SnPb2Mg2S5 in R3m, V(Pb)^0 defect (site 1 of 2), 30-atom supercell | hybrid DFT (HSE06) | computed widest gap near the Fermi level 1.754 eV | computed gap between filled and empty levels 1.754 eV
CaMg3 in P63/mmc, (0001) surface, 10.6 Å film | DFT (PBEsol) (remark: doubtful) | density of states within about 0.2 eV of the Fermi level 0.671 states/eV per atom